DFT results

Calculations on Au5V (No. 10) (biaxially strained by -0.75% in the (001) plane) with SevenNet-l3i5 (machine-learned potential) yield a maximum zone-centre vibrational frequency of the computational cell of 163.4 cm⁻¹, a strain energy E_s of 0.509 meV per atom and an average of the two in-plane principal stresses (tension taken as positive) of -0.653 GPa.
With HSE, we obtain for TaAl2C3 (No. 164) a DOS within ~0.2 eV of E_F of 0.207 states/eV per atom.
Calculations on Ta4ON (No. 119) (fixed Ta4CN cell) with GGA-PBEsol yield a ρλ figure of merit for c-axis transport of 13.00 10⁻¹⁶ Ω m².
Calculations on AgSrSCl (No. 129) with MS2 (remark: doubtful: it includes the strain energy of another functional's geometry) yield a ΔE_f of -1.46 eV/atom.